{"formula": "AgGaSi3H2Cl3", "sg": "P-1, #2", "case": "carriers: holes", "xc": "HSE06 with spin-orbit coupling where it matters, at 300 K", "valence-band DOS effective mass m_d* from HSE06 [mₑ]": 1.32}
{"formula": "LiBeB5As", "sg": "P21/c", "xc": "r2SCAN+rVV10", "formation enthalpy [eV/atom]": -0.17}
{"formula": "zinc orthosilicate(3-1-21) surface", "sg": "R-3, #148", "xc": "DFT-r2SCAN", "surface energy per unit area [J/m2]": 1.24}
{"formula": "Cu3PaSe4", "sg": "P-43m, #215", "xc": "DFT-r2SCAN", "ρ [g/cc]": 6.07, "energy relative to competing phases [meV atom⁻¹]": 264, "cohesive energy of the solid [eV/atom]": 4.02}
{"formula": "SrCaNi2B2N2", "sg": "P2_1/m, #11", "xc": "r2SCAN+rVV10", "ρ [g/cc]": 4.98, "energy relative to competing phases [meV atom⁻¹]": 19, "cohesive energy of the solid [eV/atom]": 5.45, "Fermi-level density of states [per eV per atom]": 0.12}
{"formula": "K3YSc2Se2S4", "sg": "C2/m", "case": "P on S's site", "xc": "r2SCAN, against HSE06's band edges", "donor CTL below the CB minimum [eV]": 1.82, "acceptor ionization energy ΔE_A from the valence band edge [eV]": 0.97, "min(E_T − E_V, E_C − E_T) for the deepest defect level [eV]": 0.97, "acceptor-related emission peak energy [eV]": 1.31, "classical barrier for nonradiative carrier capture [eV]": 0.75}
{"formula": "LiBeGa4SbAs4", "sg": "I-4, #82", "xc": "HSEsol", "magnetization M [Bohr magnetons per atom]": 0.00}
{"formula": "Ca4Hf3O10", "sg": "Pbca, #61", "xc": "DFT-HSE06", "V/N [A^3/atom]": 13.2}
{"formula": "MgSnS2", "sg": "R-3m", "xc": "HSE06+D3", "formation enthalpy [eV/atom]": -0.99}
{"formula": "Cs4Bi2O5(001) surface", "sg": "P-1, #2", "xc": "r2SCAN+rVV10", "valence band maximum below the vacuum level [eV]": 2.89}
{"formula": "Pt3SbP5(0001) surface", "sg": "P3, #143", "xc": "DFT-r2SCAN", "surface energy per unit area [J/m2]": 1.27}
{"formula": "Ti4SiC2", "sg": "Cmcm, #63", "xc": "DFT-r2SCAN", "bulk modulus K [GPa]": 189}
{"formula": "K2NiO3", "sg": "Pnma", "xc": "r2SCAN+U", "magnetization M [Bohr magnetons per atom]": 0.00}
{"formula": "LaAsS", "sg": "Pnma, #62", "case": "elements: metals", "xc": "r2SCAN+rVV10", "lowest antisite pair formation energy [eV]": 4.77}
{"formula": "LiGdHg10Se4S8(10-1) surface", "sg": "P1, #1", "xc": "r2SCAN+rVV10", "surface energy per unit area [J/m2]": 0.31}
{"formula": "ordered Cd0.5Zn0.5S", "sg": "Pmc2_1, #26", "xc": "r2SCAN+rVV10", "calculated VBM–CBM gap [eV]": 1.98}
{"formula": "Bi4Nb10TcTeO36", "sg": "P1, #1", "xc": "DFT-r2SCAN", "bulk modulus K [GPa]": 82}
{"formula": "dihafnium sulfide(10-12) surface", "sg": "P6_3/mmc, #194", "xc": "r2SCAN+rVV10", "surface energy per unit area [J/m2]": 1.87}
{"formula": "Tb4Zr2N5(01-12) surface", "sg": "P-3m1, #164", "xc": "DFT-r2SCAN", "electron work function [eV]": 2.82}
{"formula": "KHf2Ti3C4O2", "sg": "P-3m1, #164", "xc": "DFT-r2SCAN", "ρ [g/cc]": 7.28, "energy relative to competing phases [meV atom⁻¹]": 34, "cohesive energy of the solid [eV/atom]": 6.92, "Fermi-level density of states [per eV per atom]": 0.09}
{"formula": "V3Re4N5", "sg": "P-6m2", "case": "rich: Re", "xc": "DFT-r2SCAN", "E_surf for the lowest-energy termination of the most easily formed face in the Re-rich limit [J/m2]": 1.27, "work function of the most stable termination of the lowest-energy surface in the Re-rich limit [eV]": 5.87}
{"formula": "MgMn5O6", "sg": "P2_1, #4", "xc": "r2SCANh", "calculated smallest direct band-gap energy E_g,dir [eV]": 1.89, "ρ [g/cc]": 4.27, "energy relative to competing phases [meV atom⁻¹]": 20}
{"formula": "Tl4In3AlS8", "sg": "P4/nbm, #125", "xc": "r2SCAN+rVV10", "ρ [g/cc]": 6.04, "energy relative to competing phases [meV atom⁻¹]": 35, "cohesive energy of the solid [eV/atom]": 3.62}
{"formula": "PtAuSe4(001) surface", "sg": "P2/m, #10", "xc": "r2SCAN+D4", "electron work function [eV]": 5.34}
{"formula": "Pr2Co2Al", "sg": "C2/c", "xc": "DFT-r2SCAN", "remark": "4f moments left out", "maximum atomic magnetic moment μ_max [μB]": 1.25, "saturation magnetization [T]": 0.00, "magnitude of the spin polarisation P at the Fermi energy [%]": 0.00, "E(lowest non-FM order) − E(FM) [meV per magnetic atom]": -24}
{"formula": "Y4Pt2N", "sg": "Fd-3m, #227", "xc": "DFT-PBEsol", "magnetization M [Bohr magnetons per atom]": 0.00}
{"formula": "Zn8Hf9N18", "sg": "P3m1, #156", "case": "H_i", "xc": "DFT-r2SCAN", "H binding energy (one added atom) [eV]": 2.35, "volume change on inserting one H atom [Å³]": -0.5, "change in total magnetic moment of the cell on adding one H atom [μB]": 0.00}
{"formula": "Zr5PdGe2(100) surface", "sg": "Cmcm, #63", "xc": "DFT-r2SCAN", "surface energy per unit area [J/m2]": 1.65}
{"formula": "ordered Mg0.25Zn0.75O", "sg": "Pmc2_1, #26", "xc": "r2SCAN+rVV10", "ρ [g/cc]": 5.03, "energy relative to competing phases [meV atom⁻¹]": 34, "cohesive energy of the solid [eV/atom]": 4.24}
{"formula": "RbLiO(001) surface", "sg": "Pnma, #62", "xc": "HSE06, as a correction to r2SCAN", "HSE06 ionization potential of the most stable surface [eV]": 2.56, "EA (HSE06) [eV]": -1.23}
{"formula": "K2Mo3O10", "sg": "Pnma", "xc": "DFT-r2SCAN", "magnetization M [Bohr magnetons per atom]": 0.00}
{"formula": "Cd3TeSe2(11-22) surface", "sg": "P3m1, #156", "xc": "r2SCAN+rVV10", "surface energy per unit area [J/m2]": 0.54}